{"formula": "BaNaO6ReTa", "sg": "F-43m", "xc": "HSE06", "Young's modulus calculated with HSE06 [GPa]": 288, "shear modulus (HSE06) [GPa]": 114, "bulk modulus of elasticity [GPa]": 204}